Calculated properties

Mo substituting for Al at the Σ5 (310)[001] symmetric tilt grain boundary in RhAl with the CsCl structure, on the Al site under the strongest compression, 1 solute/0.84 nm²; r2SCAN meta-GGA (remark: not checked against measurements); segregation energy from a substitutional site in bulk RhAl (negative if bound) -0.55 eV
Si4O5N2 in non-crystalline form, one H2 molecule, in the ring of 7 Si, 1 N and 6 O forming one cell's limiting constriction, whose centre lies 1.79 Å from the nearest atom of the undistorted network, shortest contact 2.20 Å for H···O; PBE0-D3(BJ) on r²SCAN+rVV10 geometries (remark: not checked against measurements; a learned potential made the glass); barrier to permeation (highest point of the easiest path through the glass, relative to the free gas) 0.76 eV; barrier to diffusion (highest point of the easiest path through the glass, relative to the lowest site) 0.90 eV